Computed values

Q: What does r²SCAN give for the monoclinic Y2VMnC3(001) surface (space group C2/m, No. 12)?
A: The surface energy is 1.52 J m-2.

Task: estimate the r²SCAN result for monoclinic Pb7C2 (space group P21/m, No. 11).
Answer: mean atomic volume 27.7 Å3/atom

Q: What does r²SCAN give for tetragonal Fe3PdAl4 (space group I4/mmm, No. 139)?
A: The calculated VBM–CBM gap is 0.00 eV.

Task: estimate the r²SCAN result for Y4MnN5 (space group C2/m).
Answer: ρ 5.92 g/cm³, energy relative to competing phases 7 meV per atom and energy of cohesion 6.04 eV atom⁻¹

Q: What does r²SCAN+rVV10 give for orthorhombic Mn2Rh2S5 (space group Pbcn, No. 60)?
A: The formation energy per atom is -0.79 eV atom⁻¹.

Q: What does r²SCAN give for VCrB2 (space group P21/m)?
A: The mean atomic volume is 8.6 Å3/atom.

Task: estimate the r²SCAN result for tetragonal SrCa2LaLuFe2Nb2As2N6S (space group I4mm, No. 107).
Answer: mean atomic volume 16.5 Å3/atom

Q: What does r²SCAN+rVV10 give for triclinic GeS5 (space group P1, No. 1)?
A: The calculated smallest direct band-gap energy E_g,dir is 2.57 eV.

Task: estimate the r²SCAN+rVV10 result for monoclinic Sn2OS3 (space group P2/m, No. 10).
Answer: mean atomic volume 20.2 Å3/atom

Q: What does r²SCAN give for trigonal W3Re2B4C3 (space group P3m1, No. 156)?
A: The ρ is 14.23 g/cm³, the energy relative to competing phases is 45 meV per atom, the energy of cohesion is 7.49 eV atom⁻¹ and the density of states at the Fermi energy is 0.22 per eV per atom.

Q: What does r²SCAN give for tetragonal Ba2CrMn2P2O2 (space group I4/mmm, No. 139)?
A: The ρ is 5.28 g/cm³, the energy relative to competing phases is -22 meV per atom and the energy of cohesion is 4.64 eV atom⁻¹.

Task: estimate the r²SCAN+rVV10 result for CuMnOSe (space group P63mc).
Answer: magnetization M 0.00 μB/atom

Task: estimate the PBEsol+DMFT at 600 K, paramagnetic result for hexagonal La3NiAlSe7 (space group P63, No. 173) (double counting: following, bands: pbesol, kelvin: 600).
Answer: paramagnetic DFT+DMFT gap 2.2 eV, largest long-lived local moment along one axis in paramagnetic DMFT 1.78 μ_B and maximum DMFT instantaneous local moment √⟨m_z²⟩ 1.86 μ_B

Q: What does r²SCAN give for Co2PtGe (space group I-4m2)?
A: The formation energy per atom is -0.06 eV atom⁻¹.

Task: estimate the r²SCAN+rVV10 result for Rb3S2F (space group R-3c).
Answer: mean atomic volume 28.4 Å3/atom

Q: What does r²SCAN+U give for monoclinic BaNiInO4 (space group P21/c, No. 14) (remark: the magnetic order is undecided)?
A: The maximum local moment m_max is 1.27 μ_B, the saturation magnetization is 0.13 T, the spin polarization ratio at the Fermi energy (absolute value) is 100 % and the energy advantage of parallel spin alignment over the best alternative arrangement is 3 meV per magnetic atom.